DFT results

| Formula | Case | Method | Remark | Quadrupole coupling C_Q of ¹⁷O [MHz] |
|---|---|---|---|---|
| low-density non-crystalline InGaZnO₄ (mass density 4.75 g/cm³) | O atom (bonded to 2 In and 1 Ga at 1.85 to 2.11 Å), quenched, defect-free, sample ID 5 | HSE06 on r2SCAN geometries | such values missed their lab check; a learned potential made the glass | 5.68 |